Computed values

According to DFT-r2SCAN, InAl3Y2N6 in No. 12 has an electron effective mass of 0.43 m_e.

According to DFT-r2SCAN, Na3KTe2O6 in No. 147 has an electron effective mass of 1.46 m_e.

According to DFT (LDA), a sheet of InGaSe2 in P3m1 (4 layers) has an electron effective mass of 0.13 m_e.

According to DFT-PBE, TiSnBa2O6 in No. 225 has an electron effective mass of 0.47 m_e.

At the DFT-PBEsol level, Sn2GeSiO8 in P2/m shows an electron effective mass of 0.23 m_e.

According to DFT-PBEsol, MgCaSe2 in No. 123 has an electron effective mass of 0.28 m_e.

According to DFT-PBEsol, ScInGaAlSe6 in R3 has an electron effective mass of 0.09 m_e.

According to DFT-PBEsol, GaIn3P4 in No. 8 has an electron effective mass of 0.06 m_e.

At the PBE+D3(BJ) level, a nanosheet of beta-HfNI (1 layer) shows an electron effective mass of 0.73 m_e.

At the TASK level, MgGeTi2O6 in No. 146 shows an electron effective mass of 3.23 m_e.

According to DFT-PBE, HgCd4Te5 in No. 44 has an electron effective mass of 0.04 m_e.

At the DFT-PBEsol level, MoO3-II in P21/m (remark: doubtful) shows an electron effective mass of 0.83 m_e.

According to DFT (LDA), GaLiSe2 in No. 122 has an electron effective mass of 0.23 m_e.

According to DFT-PBE, Al4As3P in No. 215 has an electron effective mass of 0.30 m_e.

At the DFT-r2SCAN level, AlScO3 in No. 161 shows an electron effective mass of 3.38 m_e.

According to PBE+D3(BJ), Zn6Se3TeS2 in P2 has an electron effective mass of 0.09 m_e.